1. a-Si3N4 slab terminated by NH2 (4.3 nm⁻²) and NH (4.3 nm⁻²), (cyclopentadienyl)tris(dimethylamido)hafnium adsorbed on a full inhibitor layer of benzotriazole (bound by benzotriazole + NH2* → C6H4N3* + NH3; 3.4 per nm²), less one molecule per cell,, 1.16 nm² surface unit cell: ωB97M-V//r²SCAN+rVV10 (remark: not checked against measurements; one patch of a glass that a learned potential made; the slab has a lower form) molecular adsorption energy (negative if bound) -1.21 eV